the zirconium(0001)–lanthanum indate (010) (orthorhombic perovskite type) interface was studied in r²SCAN+rVV10 with HSE06 band edges (remark: the interface didn't stay intact), where its barrier height Φ_Bn equals 0.53 eV.
Within r²SCAN+rVV10 with HSE06 band edges, a niobium arsenide (001)/titanium dioxide (112) [I41/amd] stack (remark: this method failed a lab check: a barrier's change between two metals on one substrate) is found to have a barrier height Φ_Bn of 0.21 eV.
R32 Ni3Se2(01-12) on R-3m GeSb2Te4(0001) was studied in r²SCAN+rVV10 with HSE06 band edges (remark: this method failed a lab check: a barrier's change between two metals on one substrate), where its barrier height Φ_Bn equals 0.27 eV and its barrier height Φ_Bp equals -0.14 eV.
Within r²SCAN with HSE06 band edges, Pd3P on InAlAs2(001) (remark: this method failed its lab check) is found to have a barrier height Φ_Bn of 0.65 eV and a barrier height Φ_Bp of 0.71 eV.
Within r²SCAN+rVV10 with HSE06 band edges, a TaMoN(001)/rhombohedral germanium telluride (11-20) stack (remark: this method failed a lab check: a barrier's change between two metals on one substrate) is found to have a barrier height Φ_Bn of 0.24 eV and a barrier height Φ_Bp of 0.36 eV.
an antimony(0001)/rhombohedral germanium telluride (11-20) stack was studied in r²SCAN+rVV10 with HSE06 band edges (remark: this method failed a lab check: a barrier's change between two metals on one substrate), where its barrier height Φ_Bn equals 0.27 eV and its barrier height Φ_Bp equals 0.33 eV.
a silver(111)/potassium bismuthide (0001) stack was studied in r²SCAN+rVV10 with HSE06 band edges (remark: this method failed a lab check: a barrier's change between two metals on one substrate), where its barrier height Φ_Bn equals -0.37 eV and its barrier height Φ_Bp equals 0.43 eV.
Within r²SCAN with HSE06 band edges, a copper/In2AsP(001) Schottky junction (remark: this method failed a lab check: a barrier's change between two contacts on one III–V crystal; this method failed a lab check: a barrier's change between two nitrides or other such compounds on Si or Ge) is found to have a barrier height Φ_Bn of 0.00 eV.
Within r²SCAN with hybrid band edges, the amorphous Nb0.7Mg0.3O2.05–1L-MoS2 interface (remark: a learned potential made the glass; this method failed its lab check) is found to have an electron tunneling barrier of 0.916 eV and a hole tunneling barrier of 2.039 eV.
Within r²SCAN with hybrid band edges, amorphous Ba2Sc2O5 on GaN (remark: a learned potential made the glass; this method failed a lab check: barrier for electrons) is found to have an electron tunneling barrier of 1.637 eV.
a V2GaC(0001)/Ba2BiSbO6(10-11) stack was studied in r²SCAN+rVV10 with HSE06 band edges (remark: this method failed a lab check: a barrier's change between two metals on one substrate), where its barrier height Φ_Bn equals 0.74 eV.
Within r²SCAN+rVV10 with HSE06 band edges, 1L-BiOI in contact with ruthenium(10-10) (remark: this method failed a lab check: a barrier's change between two contacts, against spectra) is found to have a barrier height Φ_Bn of -0.524 eV.